Computed values

Within r2SCAN, tetragonal MgPdAg (space group P4mm, #99) is found to have a volume of 16.4 Å³/atom.
Within r2SCAN, Ti2TaH2 (space group I4/mmm) is found to have a volume of 11.5 Å³/atom.